Q: What does RPBE on r²SCAN+rVV10 geometries give for the short-circuited TiN(111)/Pca2_1-Hf0.5Zr0.5O2(001)/TiN(111) heterostructure with each electrode terminated by its Ti plane (8 cation planes thick, ordered alloy, rock-salt TiN strained to fit the film, abrupt single-domain model, polarization counted from cubic fluorite, with Nb in place of all the outermost cations and 1/2 O added for each outermost cation at its top interface, polarized toward the top interface) (remark: not checked against measurements; the reference film became distorted at an interface)?
A: The top-interface n-type SBH change from its stoichiometric value is 0.87 eV.